r²SCAN+rVV10 run on triclinic RuAsSe (P-1, No. 2), (1 0 0) surface plane finished: surface energy = 1.21 J/m²
r2SCAN run on 24R-carborundum, (01-12) surface plane (remark: may be polar) finished: surface energy = 3.80 J/m² [measured: SiC (phase not stated): mean surface energy = 2.8 J/m² (ceramic)]